DFT results

[HSE06 hybrid DFT] β-Si₃N₄, Y_Si, charge 0, spin 1/2, about Cs symmetry, nucleus: N with 3 Si at 1.75 to 1.78 Å, 2.84 Å from the atom with the most spin, mean of 2 alike: principal component of A(¹⁴N) with the smallest absolute value = 2.07 MHz, ¹⁴N principal hyperfine coupling constant (middle by magnitude) = 2.08 MHz, ¹⁴N hyperfine A-tensor eigenvalue with the largest absolute value = 18.1 MHz, core-polarization contribution to the ¹⁴N isotropic hyperfine coupling constant = -5.20 MHz